First-principles data

[GGA-PBE] Mn2NH (space group R-3m), neutral N monovacancy, 28-site supercell: density of states within about 0.4 eV of the Fermi level = 0.658 states/eV per atom, spin polarisation near the Fermi level = -5.47 %, net spin moment of the cell = 27.29 μB, largest spin moment on one atom = 1.806 μB
[PBEsol+D3(BJ)] Li2AgSn (space group Fm-3m): density of states within about 0.4 eV of the Fermi level = 0.297 states/eV per atom
[GGA-PBE] 9R Li (space group R-3m): density of states within about 0.4 eV of the Fermi level = 0.473 states/eV per atom
[GGA-PBE] MgAu2PbSn2 (space group R3m): density of states within about 0.4 eV of the Fermi level = 0.388 states/eV per atom
[GGA-PBEsol] VSnH (space group P-6m2): density of states within about 0.4 eV of the Fermi level = 0.803 states/eV per atom
[PBE+D3(BJ)] NbWS2Se2 (space group P3m1), neutral W monovacancy, 24-site supercell: density of states within about 0.4 eV of the Fermi level = 0.658 states/eV per atom
[PBE+D3] Sn2S3Te (space group P3m1), neutral S monovacancy (site 1 of 3), 24-site supercell: density of states within about 0.4 eV of the Fermi level = 0.284 states/eV per atom
[DFT-LDA] ZnAl2 (space group P-3m1), Cd substituting for Al (next to 12 Al), 1 in 16: density of states within about 0.4 eV of the Fermi level = 0.371 states/eV per atom